Calculated properties

At the r2SCAN+rVV10, against HSE06's band edges level, a Pb_Bi center in La3Bi5O8I8 [Cmm2] shows a dopant acceptor ionisation energy from the valence-band edge of 0.43 eV and a trap depth of the deepest defect level, relative to the nearest band edge of 0.43 eV.
According to r2SCAN+rVV10, against HSE06's band edges, a Li_Mg center in CsMgAlTe3 (cesium magnesium aluminum telluride) [C2/c] has a dopant acceptor ionisation energy from the valence-band edge of 0.78 eV and a trap depth of the deepest defect level, relative to the nearest band edge of 0.78 eV.
According to r2SCAN+rVV10, against HSE06's band edges, a Li_Be center in CdBeSiS4 [I-4] has a dopant acceptor ionisation energy from the valence-band edge of 0.77 eV and a trap depth of the deepest defect level, relative to the nearest band edge of 0.77 eV.
At the r2SCAN, against HSE06's band edges level, K on Ba's site in Ba2InTaO6 [Fm-3m] shows a dopant acceptor ionisation energy from the valence-band edge of 0.60 eV and a trap depth of the deepest defect level, relative to the nearest band edge of 0.60 eV.
According to r2SCAN+rVV10, against HSE06's band edges, a Be_Al center in chalcopyrite CuAlS2 has a dopant acceptor ionisation energy from the valence-band edge of 0.12 eV and a trap depth of the deepest defect level, relative to the nearest band edge of 0.12 eV.
According to r2SCAN, against HSE06's band edges, Al on Ti's site in NdAgTi2O6 [Pmc21] (remark: 4f levels left out) has a dopant acceptor ionisation energy from the valence-band edge of 0.80 eV and a trap depth of the deepest defect level, relative to the nearest band edge of 0.80 eV.
At the r2SCAN+rVV10, against HSE06's band edges level, a N_O center in GaOBr [Pca2_1] shows a dopant acceptor ionisation energy from the valence-band edge of 1.05 eV and a trap depth of the deepest defect level, relative to the nearest band edge of 1.05 eV.
According to r2SCAN, against HSE06's band edges, a Sr_Y center in YAgO2 (yttrium silver oxide) [R-3m] has a dopant acceptor ionisation energy from the valence-band edge of 0.52 eV and a trap depth of the deepest defect level, relative to the nearest band edge of 0.52 eV.
At the r2SCAN, against HSE06's band edges level, Si on P's site in MgAl2GeP4 [Pmn21] shows a dopant acceptor ionisation energy from the valence-band edge of 1.07 eV and a trap depth of the deepest defect level, relative to the nearest band edge of 0.99 eV.
According to r2SCAN+rVV10, against HSE06's band edges, a P_S center in Rb3Li3Zn3TeS5 [Imm2] has a dopant acceptor ionisation energy from the valence-band edge of 0.69 eV and a trap depth of the deepest defect level, relative to the nearest band edge of 0.69 eV.
At the r2SCAN+rVV10, against HSE06's band edges level, a Li_Mg center in ordered Mg0.5Cd0.5Te [I-42d] shows a dopant acceptor ionisation energy from the valence-band edge of 0.42 eV and a trap depth of the deepest defect level, relative to the nearest band edge of 0.42 eV.
According to r2SCAN, against HSE06's band edges, a Li_Be center in BeS (beryllium sulfide) [R3m] has a dopant acceptor ionisation energy from the valence-band edge of 0.56 eV and a trap depth of the deepest defect level, relative to the nearest band edge of 0.56 eV.